DFT results

1. BaSrIn4O8 (Pm): LDA (remark: doubtful: it includes the strain energy of another functional's geometry) mixing enthalpy with respect to P21/m BaIn2O4 and P21/m SrIn2O4 6.280 meV per atom